DFT results

stannite Cu2HgGeTe4, (100) face, 15.3 Å thick layer
functional: HSEsol+SOC
ionization potential: 4.88 eV

cesium strontium tin sulfide (Cs2SrSn2S4) in C2/m, no. 12, (100) face, 7.9 Å thick layer
functional: HLE16
ionization potential: 5.56 eV

CaMg2P2O8 in P-3, (10-11) surface, 11.5 Å film
functional: HSE06
ionization potential: 7.77 eV

rubidium sodium oxide (RbNaO) in P4/nmm, no. 129, (100) face, 6.1 Å thick layer
functional: WC
ionization potential: 2.50 eV